BaSrZr<sub>2</sub>O<sub>6</sub> (Imm2, orthorhombic), ε<sub>biax</sub> = -3% in the (010) plane by HSE06@PBE → theoretical direct band gap 5.586 eV
half-Heusler TiPtGe (F-43m) by GW (G0W0@PBE) → theoretical direct band gap 2.238 eV